Calculated properties

monoclinic Al1 B2 O6 Sb1 in C2 / rev-vdW-DF2 / crystallographic density Dx: 3.41 g/cm^3 / decomposition energy (negative if stable): 25 meV/atom
orthorhombic Pb3 Sn2 in Cmcm / GGA-PBEsol / crystallographic density Dx: 9.83 g/cm^3 / decomposition energy (negative if stable): 27 meV/atom / electronic density of states at the Fermi level N(EF): 0.47 per eV per atom
Na2V3O7 in P-31c / r2SCAN+U / crystallographic density Dx: 3.18 g/cm^3 / decomposition energy (negative if stable): 14 meV/atom
monoclinic Cs1 Ga1 P2 in P2₁ / r²SCAN / crystallographic density Dx: 3.94 g/cm^3 / cohesion energy: 3.14 eV atom⁻¹
orthorhombic Bi1 Hf2 Ir2 Pt1 Sb2 Sc1 in Imm2 / r²SCAN / crystallographic density Dx: 12.35 g/cm^3 / decomposition energy (negative if stable): 33 meV/atom / cohesion energy: 5.91 eV atom⁻¹
KMgHF2 in P2/m / r2SCAN+rVV10 / crystallographic density Dx: 2.73 g/cm^3 / decomposition energy (negative if stable): 14 meV/atom / cohesion energy: 3.90 eV atom⁻¹
monoclinic Cs6 Ga1 Sb4 Tl1 in P2₁/m / r²SCAN / crystallographic density Dx: 4.25 g/cm^3 / decomposition energy (negative if stable): 27 meV/atom / cohesion energy: 2.13 eV atom⁻¹
Heusler Pd₂HfAl in Fm3̄m / r²SCAN / crystallographic density Dx: 10.67 g/cm^3 / decomposition energy (negative if stable): -2 meV/atom / cohesion energy: 5.37 eV atom⁻¹ / electronic density of states at the Fermi level N(EF): 0.55 per eV per atom